{"formula": "Q³ α-cristobalite SiO2(101) surface (4.9 SiOH nm⁻²)", "case": "band of the Si-O stretch of O bonded to Ru and Si (one mode per cell) at the reacting site before the step O-Ru(C5H5)* + H2O + H2O → O-Ru(OH)* + CpH + H2O (earlier: RuCp2 binds at O-H and loses Cp as CpH), 1.6 nm² cell", "xc": "r²SCAN+rVV10", "remark": "not checked against measurements", "integrated IR absorption intensity per cell, polarised along the surface normal [km/mol]": 260}